TbNi4B (P6/mmm) / r2SCAN meta-GGA / rigidity modulus 84 GPa / elastic modulus 218 GPa
tetragonal Ge1 Te2 (100) surface (I-42d, tetragonal) / RPBE (remark: relaxed again to an a axis 12% longer than its try's) / RPBE adsorption energy of H 0.56 eV
orthorhombic Ni3 Ru1 Si2 (Pmc21, orthorhombic) / r2SCAN meta-GGA / ΔEf -0.54 eV/atom
hexagonal close-packed Ti, dilute Ta solute / r2SCAN meta-GGA / solution energy of Ta on the Ti site 0.34 eV / heat of solution of tantalum on the titanium sublattice at the solubility limit 0.34 eV / volume change per Ta atom substituting for Ti 1.0 Å3